formula, space group, functional, distance to the convex hull [meV/atom], cohesive energy [eV per atom], density [g/cm³], ΔHf (incl. SOC) [eV per atom]
Cl6PbTlY, "P-31c, trigonal", r²SCAN+rVV10, 56, 3.89, 4.06, -1.873